First-principles data

Within HSE06+D3, Ca2InNbO6 (P21/c, No. 14) is found to have a heat of formation of -2.79 eV per atom. defect chalcopyrite ZnGa2Se4 (I-4) was studied in BLYP, where its heat of formation equals -0.67 eV per atom.